First-principles data

r2SCAN+rVV10 gives the In2AlSb3(001) surface (I-4m2) a surface energy σ of 0.73 J m⁻².
r2SCAN predicts that the Sr10As2Se7(001) surface (P-1) (remark: may be polar) has a surface energy σ of 0.76 J m⁻².
r2SCAN+rVV10 gives the ordered Cs0.5Rb0.5CO2(001) surface (Pnma) a surface energy σ of 0.38 J m⁻².
r2SCAN predicts that the (10-13) surface of Ni2Rh2As5 (P-6m2) (no spin) has a surface energy σ of 0.90 J m⁻².